| Formula | Method | Remark | Result |
|---|---|---|---|
| the reaction Rh(MeCp)* → Rh* + (MeCp)* on Rh(111) | RPBE//rev-vdW-DF2 | DFT didn't follow the whole path | energy barrier for the surface reaction from the adsorbed initial state 1.64 eV |
| BHF2* dissociation to BHF* + F* at the (0001) surface of ruthenium | r2SCAN+rVV10//rev-vdW-DF2 | the same calculation in rev-vdW-DF2 missed its lab check; a reactant or product has no intact minimum | energy barrier for the surface reaction from the adsorbed initial state 0.73 eV; transition-state energy relative to the gas-phase reactant -0.57 eV |
| CH2CHCH2* dissociation to CH2CCH2* + H* at the (211) surface of iridium | rev-vdW-DF2 | this method missed its lab check | energy barrier for the surface reaction from the adsorbed initial state 0.71 eV |
| CH2OH* dissociation to CHOH* + H* at the (321) surface of molybdenum | rev-vdW-DF2 | this method missed its lab check | energy barrier for the surface reaction from the adsorbed initial state 0.71 eV |
| H atom transfer from adsorbed CNH2 to the Si-terminated C54-TiSi2(111) surface, leaving CNH* | rev-vdW-DF2 | this method missed its lab check | energy barrier for the surface reaction from the adsorbed initial state 1.00 eV |
| the reaction MoBr* → Mo* + Br* on Si-terminated tetragonal MoSi2(112) | r2SCAN+rVV10//rev-vdW-DF2 | the same calculation in rev-vdW-DF2 missed its lab check | energy barrier for the surface reaction from the adsorbed initial state 1.00 eV |
| SiH3Br(ads) → SiH2Br(ads) + H(ads) on Si-terminated tetragonal WSi2(112) | optB88-vdW//rev-vdW-DF2 | the same calculation in rev-vdW-DF2 missed its lab check | energy barrier for the surface reaction from the adsorbed initial state 0.55 eV; transition-state energy relative to the gas-phase reactant 0.10 eV |